{"formula": "rhombohedral Nb2Ta2W3", "sg": "R-3m", "xc": "LDA", "formation energy [eV per atom]": -0.1}
{"formula": "rhombohedral HgSeSn", "sg": "R3m", "xc": "LDA", "remark": "doubtful: it includes the strain energy of another functional's geometry", "formation energy [eV per atom]": 0.1}
{"formula": "cubic Al6LaLuMn2", "sg": "Fm-3m", "xc": "GGA-PBEsol", "formation energy [eV per atom]": -0.2}
{"formula": "triclinic ordered Al0.5Ga1.5Sn2O7", "sg": "P1", "xc": "GGA-PBEsol", "formation energy [eV per atom]": -1.8}